DFT results

1. wurtzite ZnO (space group P63mc), copper incorporated on the zinc sublattice neighboring sulfur incorporated on the oxygen sublattice, charge +2, spin 1/2, about C1 symmetry, nucleus: O with 1 Cu at 1.82 Å and 3 Zn at 1.97 to 2.03 Å, 1.82 Å from the atom with the most spin, mean of 2 alike: PBEsol on HSE06 geometries isotropic hyperfine interaction with the oxygen-17 nucleus -8.68 MHz, axial component of the ¹⁷O hyperfine tensor, (A∥ − A_iso)/2 -15.4 MHz, ¹⁷O quadrupole coupling constant -1.41 MHz, spin-up minus spin-down electron count in the atom's Voronoi cell 0.092 electrons
2. polar orthorhombic HfO2 (space group Pca21), aluminum incorporated on the hafnium sublattice neighboring fluorine incorporated on the oxygen sublattice, charge -1, spin 1/2, on the O site with 3 Hf at a mean 2.10 Å, about C1 symmetry, nucleus: O with 4 Hf at 2.10 to 2.27 Å, 2.27 Å from the atom with the most spin: DFT-HSE06 (remark: this charge is never the stable one; the electron may be partly the host's own) isotropic hyperfine interaction with the oxygen-17 nucleus -14.7 MHz, axial component of the ¹⁷O hyperfine tensor, (A∥ − A_iso)/2 -6.82 MHz, ¹⁷O quadrupole coupling constant 1.11 MHz, quadrupolar asymmetry parameter ηQ 0.86, spin-up minus spin-down electron count in the atom's Voronoi cell 0.093 electrons, s-orbital spin population in the atom's PAW sphere 0.002 electrons
3. m-ZrO2, cobalt incorporated on the zirconium sublattice, charge -2, spin 3/2, about C1 symmetry, nucleus: O with 2 Zr at 1.99 to 2.01 Å and 1 Co at 2.16 Å, 2.16 Å from the atom with the most spin: DD-PBE0 on HSE06 geometries isotropic hyperfine interaction with the oxygen-17 nucleus -10.3 MHz, axial component of the ¹⁷O hyperfine tensor, (A∥ − A_iso)/2 -2.71 MHz, ¹⁷O quadrupole coupling constant -0.40 MHz, spin-up minus spin-down electron count in the atom's Voronoi cell 0.041 electrons
4. HfZrO4 (space group Pc), Au on Hf's site, polar orthorhombic phase, Hf and Zr in alternate (001) planes, charge 0, spin 1/2, about C1 symmetry, nucleus: O with 2 Zr at 2.06 to 2.13 Å and 1 Au at 2.20 Å, with the most spin: r2SCAN on HSE06 geometries (remark: in a test radical the isotropic part was over 25% off the all-electron value) isotropic hyperfine interaction with the oxygen-17 nucleus -90.6 MHz, axial component of the ¹⁷O hyperfine tensor, (A∥ − A_iso)/2 -66.0 MHz
5. zircon (ZrSiO4), fluorine incorporated on the oxygen sublattice neighboring an oxygen monovacancy, charge 0, spin 1/2, about Cs symmetry, nucleus: O with 1 Si at 1.63 Å and 2 Zr at 2.14 to 2.26 Å, 3.05 Å from the atom with the most spin, mean of 2 alike: DFT-HSE06 (remark: this charge is never the stable one) isotropic hyperfine interaction with the oxygen-17 nucleus -23.6 MHz, axial component of the ¹⁷O hyperfine tensor, (A∥ − A_iso)/2 -5.35 MHz, spin-up minus spin-down electron count in the atom's Voronoi cell 0.049 electrons, s-orbital spin population in the atom's PAW sphere 0.003 electrons, net p-electron spin within the atom's projector augmented-wave sphere 0.023 electrons
6. rutile TiO2 (space group P42/mnm), silver incorporated on the titanium sublattice, charge -2, spin 1/2, about C2h symmetry, nucleus: O with 2 Ti at 1.81 to 1.85 Å and 1 Ag at 2.30 Å, 2.3 Å from the atom with the most spin, mean of 2 alike: PBEsol on HSE06 geometries isotropic hyperfine interaction with the oxygen-17 nucleus -3.61 MHz, axial component of the ¹⁷O hyperfine tensor, (A∥ − A_iso)/2 -5.47 MHz, spin-up minus spin-down electron count in the atom's Voronoi cell 0.032 electrons
7. rutile GeO2 (space group P42/mnm), N on O's site next to N on O's site, charge -1, spin 1/2, about C1 symmetry, nucleus: O with 3 Ge at 1.86 to 2.00 Å, 2.68 Å from the atom with the most spin: PBEsol on HSE06 geometries isotropic hyperfine interaction with the oxygen-17 nucleus -1.39 MHz, axial component of the ¹⁷O hyperfine tensor, (A∥ − A_iso)/2 -2.94 MHz, ¹⁷O quadrupole coupling constant 7.58 MHz, spin-up minus spin-down electron count in the atom's Voronoi cell 0.016 electrons
8. α-Al2O3 (space group R-3c), silicon incorporated on the aluminum sublattice neighboring a native oxygen interstitial, charge 0, spin 1/2, about C1 symmetry, nucleus: O with 3 Al at 1.83 to 1.94 Å and 1 O at 1.89 Å, 1.89 Å from the atom with the most spin: DD-PBE0 on HSE06 geometries (remark: this charge is never the stable one) isotropic hyperfine interaction with the oxygen-17 nucleus -69.6 MHz, axial component of the ¹⁷O hyperfine tensor, (A∥ − A_iso)/2 -81.6 MHz, ¹⁷O quadrupole coupling constant -4.97 MHz, spin-up minus spin-down electron count in the atom's Voronoi cell 0.457 electrons
9. alpha-quartz SiO2 (space group P3221), Tc on Si's site, charge +1, spin 1, about C2 symmetry, nucleus: O with 2 Si at 1.60 to 1.62 Å, 3.53 Å from the atom with the most spin, mean of 2 alike: DFT-HSE06 isotropic hyperfine interaction with the oxygen-17 nucleus -0.59 MHz, axial component of the ¹⁷O hyperfine tensor, (A∥ − A_iso)/2 -0.32 MHz, ¹⁷O quadrupole coupling constant -5.28 MHz, quadrupolar asymmetry parameter ηQ 0.29, spin-up minus spin-down electron count in the atom's Voronoi cell 0.001 electrons, net p-electron spin within the atom's projector augmented-wave sphere 0.001 electrons
10. cubic Y2O3, calcium incorporated on the yttrium sublattice neighboring an oxygen monovacancy, charge 0, spin 1/2, on the Y site with 6 O at a mean 2.28 Å, about C1 symmetry, nucleus: O with 4 Y at 2.26 to 2.33 Å, 2.3 Å from the atom with the most spin: r2SCAN on HSE06 geometries (remark: in a test radical the isotropic part was over 25% off the all-electron value) isotropic hyperfine interaction with the oxygen-17 nucleus -9.75 MHz, axial component of the ¹⁷O hyperfine tensor, (A∥ − A_iso)/2 -2.08 MHz
11. MgO (space group Fm-3m), gallium incorporated on the magnesium sublattice neighboring titanium incorporated on the magnesium sublattice, charge 0, spin 1/2, about C2v symmetry, nucleus: O with 5 Mg at 2.10 to 2.14 Å and 1 Ti at 2.11 Å, 2.11 Å from the atom with the most spin, mean of 2 alike: PBEsol on HSE06 geometries (remark: this charge is never the stable one) isotropic hyperfine interaction with the oxygen-17 nucleus 1.40 MHz, axial component of the ¹⁷O hyperfine tensor, (A∥ − A_iso)/2 -4.88 MHz, ¹⁷O quadrupole coupling constant 1.13 MHz, spin-up minus spin-down electron count in the atom's Voronoi cell 0.035 electrons
12. hexagonal La2O3 (space group P-3m1), Hf on La's site next to Sr on La's site, charge +1, spin 1/2, about C1 symmetry, nucleus: O with 1 O at 2.42 Å and 5 La at 2.66 to 2.81 Å, with the most spin: DD-PBE0 on HSE06 geometries (remark: a lower, rearranged state exists) isotropic hyperfine interaction with the oxygen-17 nucleus -55.7 MHz, axial component of the ¹⁷O hyperfine tensor, (A∥ − A_iso)/2 -110 MHz, ¹⁷O quadrupole coupling constant -12.8 MHz, spin-up minus spin-down electron count in the atom's Voronoi cell 0.735 electrons
13. monoclinic Ga2O3, rhenium incorporated on the gallium sublattice, charge +3, spin 1/2, on the Ga site with 6 O at a mean 2.00 Å, about Cs symmetry, nucleus: O with 1 Re at 1.89 Å and 2 Ga at 1.96 Å, 1.89 Å from the atom with the most spin: PBEsol on HSE06 geometries isotropic hyperfine interaction with the oxygen-17 nucleus 1.35 MHz, axial component of the ¹⁷O hyperfine tensor, (A∥ − A_iso)/2 1.80 MHz, ¹⁷O quadrupole coupling constant 3.18 MHz, spin-up minus spin-down electron count in the atom's Voronoi cell -0.009 electrons